formula, space group, system, theory, remark, result
tetragonal Cu2Mo, I4/mmm, -, GGA-PBEsol, -, lowest ω_opt(Γ) (< 0 if imaginary) 156.1 cm⁻¹
rhombohedral SnCs2GeI6, R3m, +1% [11-20] uniaxial strain, PET-MAD-S 1.6 (machine-learned potential), "doubtful: the cells may differ in a second way, such as a distortion that only some of them made, so their differences needn't come from the stated change", average volume per atom 46.6 Å³ per atom
α-CV2, -, -, r²SCAN, -, refractive index at 589 nm 3.673; refractive index at 193 nm 2.048; k (193 nm) 2.827
Pb2CdSn3S6, C2/m, -, GGA-PBEsol, -, strong-absorption edge at α = 10 × 10⁴ cm⁻¹ 1.264 eV; 589 nm reflectivity 51.12 %; refractive index at 589 nm 4.841; k (589 nm) 2.344; refractive index at 193 nm 1.085; k (193 nm) 1.677